Computed values

When the neutral Rh vacancy in Rb$_2$LiRhH$_6$ (P$\bar{3}$m1, no. 164) (relative to the pure elements, supercell of 60 atoms) is calculated with HSE06 hybrid DFT (remark: doubtful: it includes the strain energy of another functional's geometry), the formation energy E$_f$ is 10.60 eV.
We ran EV93 on SnGe$_2$ (C2/m, no. 12) and found that its average DOS within approximately ±0.2 eV of the Fermi level is 0.013 states/eV per atom.